Simulation summary

Formula; Symmetry; Functional; Remark; Result
V2Se3; R-3; r2SCAN meta-GGA; doubtful: it includes the strain energy of another functional's geometry; formation energy -0.86 eV per atom
Ca2FeCuO4; Cmmm, orthorhombic; TPSS; -; theoretical band gap 0.00 eV
UGeS; I4/mmm; MACE-MPA-0 (machine-learned potential); -; "shear modulus (Hill average) 65.01 GPa; Young's modulus (Hill average) 156.5 GPa; elastic constant C11 175.1 GPa; elastic constant C12 81.70 GPa; elastic constant C13 36.90 GPa; elastic constant C33 145.5 GPa"
CSe2; Cmce, orthorhombic; rev-vdW-DF2; -; median energy of the optical transitions 3.186 eV